| crystal | space group | theory | result |
|---|---|---|---|
| rhombohedral SrAl2O(BO3)2 | R-3c, No. 167 | r2SCAN | nearest neighbours (B–O) 1.37 Å; nearest neighbours (Al–O) 1.68 Å; nearest neighbours (Sr–O) 2.55 Å |
| tetragonal Co8Ir | I4/mmm, No. 139 | r2SCAN | percent change of axes for 1 percent of volume (a) 0.30; percent change of axes for 1 percent of volume (c) 0.40 |